When Pd8VNb (space group Cmmm, orthorhombic) is calculated with PET-OMat-S (machine-learned potential), the volume is 15.4 Å³ per atom.